formula	symmetry	case	functional	density of electronic states g(E) within roughly 0.2 eV on either side of the Fermi level [states/eV per atom]
La6CSb2	Fm-3m	(111) surface, 11.5 Å film	PBEsol	1.240